Calculations on the reaction H2* + I* → HI* + H* on Si-terminated Mo5Si3(110) with rev-vdW-DF2 yield a H–H separation in the transition state of the bond undergoing scission of 1.45 Å, a transition-state H–I distance for the bond being formed of 1.75 Å, an imaginary frequency of the transition state (magnitude, rigid slab) of 455 cm-1, a Bader charge on the adsorbate in the transition state (net) of -0.57 e and a zero-point energy correction to the forward activation energy of 0.00 eV.